Simulation summary

[r2SCAN meta-GGA] hexagonal Ru (space group P63/mmc), Mo at a substitutional site: Mo Bader charge = 0.85 e, Mo site moment, m(Mo) = 0.0 Bohr magnetons, Ω_rel = 1.9 Å³, closest Mo-Ru contact = 2.65 angstrom